* gas-phase conversion of Pt(NH2)Cl(CO)2 to Pt(NH2)2(CO)2 via protonolysis by NH3 with release of HCl: ωB97X-D3(BJ) Pt-Cl distance (reacting bond in the first reactant) 2.30 Å, Pt-Cl Mayer bond order (reacting bond in the first reactant) 0.78, Hirshfeld charge on the Pt in the first reactant 0.34 e, H-N distance (reacting bond in the second reactant) 1.01 Å, H-N Mayer bond order (reacting bond in the second reactant) 1.00
* step SiCl3N(CH3)2* → N(CH3)2* + SiCl3* on the tetragonal polymorph of MoSi2, (110) facet, Mo/Si-terminated: rev-vdW-DF2 (remark: this method missed its lab check; only an estimate, as no saddle converged) activation barrier from the adsorbed reactant 0.85 eV, energy of the transition state relative to the gas-phase reactant -0.86 eV
* the aqueous cleavage of the Hf-N bond of HfF3-NHHf(OH)3 (a cluster model of the oxidised surface of a nitride of Hf) by OH⁻, 3 further explicit waters, etchant at 1 mol/L, hydrolysis: LC-ωPBE-D3(BJ)/SMD//B3LYP-D4 (remark: this method missed its lab check; includes the metal's uptake of water; the metal may hold too few waters; forms with a further bridge, which can be much lower, were left out) Gibbs energy of the reactant complex relative to the separated reactants (25 °C) -257.2 kJ/mol, Gibbs energy of the transition state relative to the separated reactants (Hf-N breaks, 25 °C) -166.5 kJ/mol, Gibbs energy of the product complex relative to the separated reactants (25 °C) -266.7 kJ/mol
* amorphous In-Zn oxide (In:Zn = 1:1), In atom (bonded to 5 O; 2.47 Å from the defect) at an O vacancy holding two H (charge +2; as one H on metal and a hydroxyl; the missing O was bonded to 2 In and 2 Zn; nearest metals Zn at 1.9 Å, In at 2.1 Å, Zn at 2.6 Å, In at 3.0 Å and In at 3.6 Å): LAK on r²SCAN geometries (remark: such values missed their lab check, which had only other elements; a learned potential made the glass) quadrupole coupling C_Q of ¹¹⁵In -145 MHz
* reaction TiCpCl3* → Ti(cyclo[CCHCHCHCH])Cl3* + H* on Al-terminated Al3Ti(110) precovered with 7.1 CH3 per nm², 1.4 nm² cell: harmonic transition-state theory on RPBE//rev-vdW-DF2 (remark: an adsorbed state may be short-lived; the layer has a lower arrangement that the search missed; the search may have missed a lower arrangement of the layer; the layer is metastable; may be too fast, as any rise to the separated fragments isn't counted; the reactant is unbound in this method, so this means little) log10 of the forward rate constant in s⁻¹ (200 °C) -27.3, log10 of the forward rate constant in s⁻¹ (300 °C) -20.4, log10 of the forward rate constant in s⁻¹ (400 °C) -15.4
* clean Ni(111), ordered monolayer of the sulfonic acid C8H18O3S (R-SO3H → RSO3* + ½ H2, R = octyl), 4.81 molecules per nm², 1 per cell: rev-vdW-DF2 (remark: this kind of calculation missed its lab check) monolayer thickness (from the uncoated surface's top atom to the molecules', not counting H) 11.4 Å
* single In atom adsorbed at an A-type, square-microfaceted step of Zn(0001): transition-state theory on r²SCAN+rVV10 (remark: this method missed its lab check on barriers; only a scale, as the barrier is under 3 kT) rate per path of hopping along the step's foot (25 °C) 6.8e+10 s⁻¹, rate per path of hopping along the step's foot (100 °C) 1.2e+11 s⁻¹, rate per path of hopping along the step's foot (250 °C) 2.4e+11 s⁻¹, rate per path of hopping along the step's foot (400 °C) 3.4e+11 s⁻¹
* perfect crystal of C11b WSi2, pulled normal to (112) at 0 K with the lateral lattice held and no shear, in its smallest cell, which allows no slip, tension positive: r2SCAN normal stress (at 0% strain) 0.0 GPa, normal stress (at 3% strain) 13.7 GPa, normal stress (at 6% strain) 24.0 GPa, normal stress (at 9% strain) 31.2 GPa, normal stress (at 12% strain) 35.6 GPa, normal stress (at 15% strain) 37.0 GPa